First-principles data

At the r²SCAN+U level, rhombohedral Sm2CoAlO6 (space group R-3) (temperature: 300) shows a r2SCAN+U Boltzmann-transport lattice thermal conductivity κl along the highest-κ direction at 300 K of 4.86 W/m-K, a r2SCAN+U BTE mean phonon thermal conductivity at 300 K neglecting phonon-isotope scattering of 4.16 W/m-K, a r2SCAN+U BTE 4ph share of heat-carrying phonon scattering at T = 300 K of 17 % and a phonon mean free path at 50% cumulative lattice thermal conductivity at 300 K (BTE, r2SCAN+U) of 14.8 nm.